DFT results

1. Y3Si4 (Cmcm), neutral Ne interstitial, 28-atom cell: r2SCAN near-Fermi-level density of states (DOS, window half-width ≈ 0.4 eV) 0.347 states/eV per atom
2. BaGa (I4/mmm), (100) surface, 7.3 Å film: HSE06 near-Fermi-level density of states (DOS, window half-width ≈ 0.2 eV) 0.827 states/eV per atom
3. fluorite-type In₂Pt, Rh_In center, 1 in 16: r2SCAN (remark: doubtful) ΔE_sub 1.09 eV
4. NaTlCl4 (I41/a): PET-OMAD-S (machine-learned potential) cell volume per atom 26.3 Å^3/atom
5. Mo₁₁Ti (Cmmm, No. 65), (010) surface plane, 6.6 Å film: PBEsol near-Fermi-level density of states (DOS, window half-width ≈ 0.2 eV) 1.038 states/eV per atom
6. PtAg3 (Pm-3m), Zn substituting for Pt, 1 in 8: HSE06 (remark: doubtful: it includes the strain energy of another functional's geometry) ΔE_sub -0.20 eV
7. Cu₂Au₃ (C2/m, No. 12), (001) surface plane, 13.4 Å film: r2SCAN+SOC E_vac − EF 4.87 eV
8. BaSrCa2Sb2O (I4mm), (100) surface, 9.6 Å film: PBEsol theoretical minimum direct band gap 0.391 eV
9. NbFe2 (Fd-3m), Cu substituting for Fe, 1 in 16: HSEsol near-Fermi-level density of states (DOS, window half-width ≈ 0.4 eV) 0.715 states/eV per atom, spin polarization near the Fermi level 31.86 %, maximum spin magnetic moment on a single atom 2.863 μ_B
10. HAlSO₅ (C2/c, No. 15), Pb_Al center, 1 in 4: SCAN total spin magnetic moment of the cell 1 μ_B, maximum spin magnetic moment on a single atom 0.273 μ_B
11. Ga₂CuPtCa (I-4m2, No. 119): HSE12s near-Fermi-level density of states (DOS, window half-width ≈ 0.4 eV) 0.391 states/eV per atom
12. Zr₂Hf₃S₆Te₄ (P1, No. 1): r2SCAN+D3(BJ) near-Fermi-level density of states (DOS, window half-width ≈ 0.4 eV) 0.197 states/eV per atom
13. AlCs₂H₃F₂ (Amm2, No. 38): SevenNet-l3i5 (machine-learned potential) maximum zone-centre vibrational frequency of the computational cell 1437 cm-1, mixing energy relative to Cs₂AlF₅ and Cs₂AlH₅ in the P4/mmm structure 26.36 meV atom⁻¹
14. CuP₄ (P2₁/c, No. 14), (010) surface plane, 4.8 Å film: HISS E_vac − EF 5.22 eV
15. HgMgTe₂ (P-4m2, No. 115), neutral Vac_Hg center, 32-atom cell, from the pure elements: r2SCAN (remark: doubtful) formation enthalpy 2.20 eV
16. MnCaF₆ (C2/m, No. 12), (100) surface plane, 7.8 Å film: PBEsol total magnetic moment per atom 0.38 μ_B/atom